Calculated properties

formula, space group, method, result
CaCr2O7, P21, r2SCAN, elastic stiffness C46 1.4 GPa
Ag2SiSe3, "Cmc2_1, no. 36", r2SCAN+rVV10 and r2SCAN, elastic stiffness C11 46.1 GPa; elastic stiffness C12 45.8 GPa; elastic stiffness C13 32.6 GPa; elastic stiffness C22 83.9 GPa; elastic stiffness C23 49.5 GPa; elastic stiffness C33 78.9 GPa
SrMg3SnN4, "Cm, no. 8", r2SCAN, elastic stiffness C11 163 GPa; elastic stiffness C12 58.2 GPa; elastic stiffness C13 94.1 GPa; elastic stiffness C22 218 GPa; elastic stiffness C23 59.0 GPa; elastic stiffness C33 158 GPa
BaCu4TiO(PO4)4, "P42_12, no. 90", r2SCAN and HSE06, elastic stiffness C11 178 GPa; elastic stiffness C12 21.2 GPa; elastic stiffness C13 52.0 GPa; elastic stiffness C33 114 GPa; elastic stiffness C44 25.1 GPa; elastic stiffness C66 50.5 GPa
Hg2CdS3, "Cc, no. 9", r2SCAN+rVV10 and r2SCAN, elastic stiffness C46 -6.7 GPa
DyNiBi, F-43m, r2SCAN, elastic stiffness C11 187 GPa; elastic stiffness C12 41.9 GPa; elastic stiffness C44 47.3 GPa
CuCdAlS3, "Cm, no. 8", r2SCAN, elastic stiffness C44 34.2 GPa; elastic stiffness C55 31.1 GPa; elastic stiffness C66 18.2 GPa; elastic stiffness C15 -3.5 GPa; elastic stiffness C25 -8.9 GPa; elastic stiffness C35 13.8 GPa
Mg2ZnSeS2, "Cmc2_1, no. 36", r2SCAN, elastic stiffness C11 93.9 GPa; elastic stiffness C12 48.8 GPa; elastic stiffness C13 40.6 GPa; elastic stiffness C22 94.3 GPa; elastic stiffness C23 42.2 GPa; elastic stiffness C33 102 GPa
Zn2GaSbO6, "R3, no. 146", r2SCAN, elastic stiffness C11 358 GPa; elastic stiffness C12 168 GPa; elastic stiffness C13 127 GPa; elastic stiffness C33 297 GPa; elastic stiffness C44 76.9 GPa; elastic stiffness C14 8.6 GPa
FeSeS, "Pmn2_1, no. 31", r2SCAN, elastic stiffness C11 272 GPa; elastic stiffness C12 40.4 GPa; elastic stiffness C13 89.8 GPa; elastic stiffness C22 351 GPa; elastic stiffness C23 41.0 GPa; elastic stiffness C33 279 GPa
ordered Ge0.75Si0.25O2, "P3_221, no. 154", r2SCAN, elastic stiffness C11 67.5 GPa; elastic stiffness C12 22.4 GPa; elastic stiffness C13 25.1 GPa; elastic stiffness C33 112 GPa; elastic stiffness C44 39.9 GPa; elastic stiffness C14 -2.8 GPa
IrSiS, P21, r2SCAN, elastic stiffness C46 -23.1 GPa